{"compound": "ZnAl₁₀O₁₆", "space_group": "R3m", "method": "r²SCAN + spin-orbit coupling", "hole-band spin splitting [meV]": 0.00, "spin splitting of the conduction band [meV]": 0.00}
{"compound": "HgCdS2", "space_group": "R-3m", "method": "r²SCAN + spin-orbit coupling", "hole-band spin splitting [meV]": 0.00, "spin-splitting coefficient α_VB [eV Å]": 0.00, "spin splitting of the conduction band [meV]": 0.00, "conduction band spin splitting parameter α_c [eV Å]": 0.00}
{"compound": "SnAs₂O₇", "space_group": "P2₁/c", "method": "r²SCAN + spin-orbit coupling", "hole-band spin splitting [meV]": 0.00, "spin-splitting coefficient α_VB [eV Å]": 0.00, "spin splitting of the conduction band [meV]": 0.00, "conduction band spin splitting parameter α_c [eV Å]": 0.00}
{"compound": "Ca4CdO5", "space_group": "I4/m", "method": "r²SCAN + spin-orbit coupling", "hole-band spin splitting [meV]": 0.00, "spin-splitting coefficient α_VB [eV Å]": 0.00, "spin splitting of the conduction band [meV]": 0.00, "conduction band spin splitting parameter α_c [eV Å]": 0.00}
{"compound": "HP-KB₃O₅", "space_group": "C2/c", "method": "r²SCAN + spin-orbit coupling", "hole-band spin splitting [meV]": 0.00, "spin-splitting coefficient α_VB [eV Å]": 0.00, "spin splitting of the conduction band [meV]": 0.00, "conduction band spin splitting parameter α_c [eV Å]": 0.00}
{"compound": "TlCuZrSe3", "space_group": "Cmcm", "method": "r²SCAN + spin-orbit coupling", "hole-band spin splitting [meV]": 0.00, "spin-splitting coefficient α_VB [eV Å]": 0.00, "spin splitting of the conduction band [meV]": 0.00, "conduction band spin splitting parameter α_c [eV Å]": 0.00}
{"compound": "NH4KI2", "space_group": "I41/amd", "method": "r²SCAN + spin-orbit coupling", "hole-band spin splitting [meV]": 0.00, "spin-splitting coefficient α_VB [eV Å]": 0.00, "spin splitting of the conduction band [meV]": 0.00, "conduction band spin splitting parameter α_c [eV Å]": 0.00}
{"compound": "CuNO₃", "space_group": "R3̄c", "method": "r²SCAN + spin-orbit coupling", "hole-band spin splitting [meV]": 0.00, "spin-splitting coefficient α_VB [eV Å]": 0.00, "spin splitting of the conduction band [meV]": 0.00, "conduction band spin splitting parameter α_c [eV Å]": 0.00}
{"compound": "Fr2NaAs", "space_group": "P63/mmc", "method": "r²SCAN + spin-orbit coupling", "hole-band spin splitting [meV]": 0.00, "spin-splitting coefficient α_VB [eV Å]": 0.00, "spin splitting of the conduction band [meV]": 0.00, "conduction band spin splitting parameter α_c [eV Å]": 0.00}
{"compound": "CsRbSn2Bi2", "space_group": "P3m1", "method": "r²SCAN + spin-orbit coupling", "hole-band spin splitting [meV]": 160, "spin splitting of the conduction band [meV]": 15, "conduction band spin splitting parameter α_c [eV Å]": 0.18}
{"compound": "AuInS₂", "space_group": "P2/c", "method": "r²SCAN + spin-orbit coupling", "hole-band spin splitting [meV]": 0.00, "spin-splitting coefficient α_VB [eV Å]": 0.00, "spin splitting of the conduction band [meV]": 0.00, "conduction band spin splitting parameter α_c [eV Å]": 0.00}
{"compound": "CdSO₄", "space_group": "Cmcm", "method": "r²SCAN + spin-orbit coupling", "hole-band spin splitting [meV]": 0.00, "spin-splitting coefficient α_VB [eV Å]": 0.00, "spin splitting of the conduction band [meV]": 0.00, "conduction band spin splitting parameter α_c [eV Å]": 0.00}